First-principles data

## Sc<sub>4</sub>MgRh [F-43m, no. 216]
r2SCAN meta-GGA results
remark: the magnetic order is undecided
magnetization M: 0.1 μ_B/atom

## BaGa<sub>2</sub>SiSe<sub>6</sub> [P1, no. 1]
r²SCAN+U ΔSCF, scaled to measurement results
estimated energy of the first Ce³⁺ 4f–5d absorption band: 3.03 eV

## KNa<sub>2</sub>GdI<sub>6</sub> [C2, no. 5]
HSE06 hybrid DFT results
calculated lowest direct bandgap: 4.28 eV
calculated band gap including spin-orbit coupling: 3.64 eV

## C<sub>2</sub>SO<sub>4</sub>F<sub>4</sub> [P2<sub>1</sub>/c, no. 14]
r2SCAN meta-GGA results
r2SCAN-calculated ε<sub>inf</sub>: 2.08